Calculated properties

IrCoPtAl in P4mm; HSE06 hybrid DFT; calculated band-gap energy: 0.00 eV
ordered La3In0.75Ga0.25 in P4/mmm, Hf-on-La substitution (HfLa) (site 3 of 5), 1 out of 24; r2SCAN+SOC (remark: doubtful: it includes the strain energy of another functional's geometry); ΔE_sub: 0.97 eV
Cs4HCl2Br in P2/m, Ba substituting for Cs (next to 2 Br, 3 Cl and 1 H), 1 in 16; vdW-DF (remark: doubtful: it includes the strain energy of another functional's geometry); ΔE_sub: 1.23 eV
ordered Na0.5Li0.5BeP in P-3m1, Au-on-Be substitution (AuBe), 1 out of 8; r2SCAN meta-GGA; calculated width of the largest electronic gap close to E_F: 0.867 eV; calculated gap between the highest occupied and lowest unoccupied levels: 0.000 eV